DFT results

According to r²SCAN+rVV10, Mg6TiO8 [Fm-3m, #225] (+1.5% uniaxial deformation along [001], cell otherwise fixed) has an energy relative to the unstrained cell of 1.533 meV/atom and a uniaxial stress, positive in tension of 3.798 GPa. According to MACE-MPA-0 (machine-learned potential), Sc3Cu2Zn [P4/mmm] (+1% uniaxial strain along [110], other dimensions held) has an energy relative to the unstrained cell of 0.729 meV/atom and a uniaxial stress, positive in tension of 1.308 GPa. At the rigid-ion Morse (force field) level, Sr4Ti3O10 [I4/mmm, #139] (ε_biax = -1.6% in the (110) plane) shows an energy relative to the unstrained cell of 6.559 meV/atom and a mean in-plane stress, positive in tension of -5.263 GPa. At the HISS level, Ga2Al4N3As3 [Cm, #8] (uniaxially strained by -0.8% along [100]) shows an energy relative to the unstrained cell of 0.409 meV/atom and a uniaxial stress, positive in tension of -1.067 GPa. According to GGA-PBEsol, MgTe [F-43m] (+2% uniaxial strain along [001], other dimensions held) has an energy relative to the unstrained cell of 1.840 meV/atom and a uniaxial stress, positive in tension of 0.903 GPa. According to r²SCAN, La2O2Te [I4/mmm, #139] (uniaxially strained by +0.75% along [110]) has an energy relative to the unstrained cell of 0.455 meV/atom and a uniaxial stress, positive in tension of 0.948 GPa. According to optPBE-vdW, KAuO2 [Cmcm] (+1.5% biaxial strain in the (001) plane) has an energy relative to the unstrained cell of 1.333 meV/atom and a mean in-plane stress, positive in tension of 0.940 GPa. According to r²SCAN+D4, CaO2 [C2/c, #15] (uniaxially strained by +3% along [010]) has an energy relative to the unstrained cell of 4.513 meV/atom and a uniaxial stress, positive in tension of 3.937 GPa. At the r²SCAN level, zincblende ZnS [F-43m, #216] (ε_biax = -2% in the (111) plane) shows an energy relative to the unstrained cell of 8.462 meV/atom and a mean in-plane stress, positive in tension of -3.464 GPa. At the rigid-ion Morse (force field) level, ordered Sr0.5Ca0.5O [R-3m, #166] (ε_biax = -4.5% in the (11-20) plane) shows an energy relative to the unstrained cell of 37.85 meV/atom and a mean in-plane stress, positive in tension of -9.491 GPa. At the LDA level, InCl [Cmcm, #63] (ε_biax = -0.75% in the (001) plane) shows an energy relative to the unstrained cell of 0.487 meV/atom and a mean in-plane stress, positive in tension of -0.196 GPa. According to OFR2, CsSrH2F [P4/mmm, #123] (ε_biax = +2% in the (001) plane) has an energy relative to the unstrained cell of 1.886 meV/atom and a mean in-plane stress, positive in tension of 0.975 GPa. At the r²SCAN level, Ag2Ga2S3Te [C2, #5] (ε_biax = +1.5% in the (010) plane) shows an energy relative to the unstrained cell of 2.053 meV/atom and a mean in-plane stress, positive in tension of 0.926 GPa. According to r²SCAN, Cd2Sn2AsSb3 [C2, #5] (+3% uniaxial deformation along [100], cell otherwise fixed) has an energy relative to the unstrained cell of 6.421 meV/atom and a uniaxial stress, positive in tension of 2.023 GPa. At the r²SCAN+D3(BJ) level, BiSBr [P21/m, #11] (ε_biax = +1.6% in the (100) plane) shows an energy relative to the unstrained cell of 1.446 meV/atom and a mean in-plane stress, positive in tension of 0.471 GPa. At the r²SCAN level, In2AlN3 [P-3m1] (-1.6% biaxial strain in the (0001) plane) shows an energy relative to the unstrained cell of 9.371 meV/atom and a mean in-plane stress, positive in tension of -8.288 GPa. At the r²SCAN level, SrO2 [C2/c, #15] (ε_biax = -0.75% in the (001) plane) shows an energy relative to the unstrained cell of 0.884 meV/atom and a mean in-plane stress, positive in tension of -1.046 GPa. According to SCAN+rVV10, HgBe3S2Se2 [Pmm2, #25] (+1.6% biaxial strain in (001), no Poisson relaxation) has an energy relative to the unstrained cell of 4.881 meV/atom and a mean in-plane stress, positive in tension of 2.675 GPa. At the GGA-PBEsol level, GeSi5 [P3m1, #156] (ε_biax = -1.5% in the (0001) plane) shows an energy relative to the unstrained cell of 6.210 meV/atom and a mean in-plane stress, positive in tension of -3.316 GPa. At the GGA-PBEsol level, WN2 [Fd-3m, #227] (ε_biax = +3.6% in the (001) plane) shows an energy relative to the unstrained cell of 20.42 meV/atom and a mean in-plane stress, positive in tension of 3.620 GPa. According to r²SCAN, SrOs2O6 [P-31m, #162] (ε_biax = +1.5% in the (0001) plane) has an energy relative to the unstrained cell of 5.498 meV/atom and a mean in-plane stress, positive in tension of 4.328 GPa. At the SCAN+rVV10 level, Al3As2Sb [Imm2] (+3% biaxial strain in the (010) plane) shows an energy relative to the unstrained cell of 19.43 meV/atom and a mean in-plane stress, positive in tension of 4.091 GPa. According to Stillinger-Weber (force field), CdZn3Se3Te [Cm, #8] (uniaxially strained by -3% along [001]) has an energy relative to the unstrained cell of 6.003 meV/atom and a uniaxial stress, positive in tension of -2.500 GPa. According to GGA-PBEsol, Mg2Cd2HgSeTe4 [Cm, #8] (ε_biax = -2% in the (010) plane) has an energy relative to the unstrained cell of 5.081 meV/atom and a mean in-plane stress, positive in tension of -1.237 GPa. According to GFN1-xTB (tight binding), ordered Si0.3Ge0.7 [R3m, #160] (ε_biax = -2% in the (0001) plane) has an energy relative to the unstrained cell of 9.483 meV/atom and a mean in-plane stress, positive in tension of -3.285 GPa. According to PET-OMat-S (machine-learned potential), rhombohedral LaCuO3 (+2.4% uniaxial deformation along [0001], cell otherwise fixed) has an energy relative to the unstrained cell of 5.070 meV/atom and a uniaxial stress, positive in tension of 5.563 GPa. At the HSE12s+SOC level, BaCu4As2 [Cmmm, #65] (ε_biax = +2.4% in the (100) plane) (remark: doubtful) shows an energy relative to the unstrained cell of 8.797 meV/atom. According to PET-MAD-S 1.6 (machine-learned potential), SbSO [I4/mmm, #139] (uniaxially strained by +2% along [110]) has an energy relative to the unstrained cell of 3.581 meV/atom and a uniaxial stress, positive in tension of 3.315 GPa. According to r²SCAN+rVV10, SnO2 [Pbca] (+1.5% biaxial strain in the (001) plane, other dimensions held) has an energy relative to the unstrained cell of 6.971 meV/atom and a mean in-plane stress, positive in tension of 6.111 GPa. At the MACE-MPA-0+D3(BJ) (machine-learned potential) level, SrGeP2O8 [C2/m, #12] (uniaxially strained by -0.5% along [010]) shows an energy relative to the unstrained cell of 0.203 meV/atom and a uniaxial stress, positive in tension of -1.050 GPa. At the LDA level, HgMg3Te4 [Amm2] (+2% uniaxial strain along [001]) shows an energy relative to the unstrained cell of 0.878 meV/atom and a uniaxial stress, positive in tension of 0.436 GPa. At the PET-OMat-S (machine-learned potential) level, CdAs2 [I4122, #98] (uniaxially strained by -0.8% along [110]) shows an energy relative to the unstrained cell of 0.245 meV/atom and a uniaxial stress, positive in tension of -0.366 GPa.